Simulation summary

Compound  Space group  Case  Theory  Remark  ⁹¹Zr isotropic hyperfine coupling constant [MHz]
monoclinic ZrO2  P21/c  Be on Zr's site, charge -1, spin 1/2, about C1 symmetry, nucleus: Zr with 7 O at 2.05 to 2.21 Å, 2.2 Å from the atom with the most spin  PBEsol on HSE06 geometries  this charge is never the stable one; the isotropic part is numerically unsure by about 3 MHz; the isotropic part lacks core polarization  11.3